Calculated properties

compound & system & theory & remark & result \\
\hline
diffusion of the pair of substitutional P and a vacancy on Ni sites along the (011) twin boundary in MnP-type NiSi & - & RPBE & not checked against measurements; the defect's lowest form includes an antisite, and might come apart & segregation energy from the same defect in bulk NiSi (negative if bound) -0.54 eV \\
amorphous InGaO_x (In/Ga = 1/1) & O atom (bonded to 3 In and 1 Ga; to 2 In and 1 Ga without the defect; 2.74 Å from the defect) at interstitial H (charge -1; as H on metal; nearest metals In at 1.8 Å, In at 2.0 Å, Ga at 3.1 Å, Ga at 3.5 Å and Ga at 3.7 Å) & LAK on r2SCAN geometries & such values missed their lab check; a learned potential made the glass; usually not the lowest form at this charge & quadrupole coupling C_Q of ¹⁷O 2.28 MHz \\
interstitial Sn in a-SiCN:H with 21 at.% H & charge state 0, averaged over the lowest-energy site in each cell & r2SCAN meta-GGA & the glass is a bond-switching model; the guest binds to a flaw of the glass in some cells & Bader charge of Sn 0.99 e; net spin moment 0.0 μB \\
Si–Si bond cleavage by water in the Si cluster model Si(OH)3-SiH(SiH3)2 in the aqueous phase & pure water, 3 explicit water molecules added, associative alternative to the lowest pathway identified & PBE0-D3(BJ)/SMD//B3LYP-D4 & this method missed its lab check & Gibbs energy barrier at 25 °C (largest rise from the reactants or any minimum reached first) 86.7 kJ/mol \\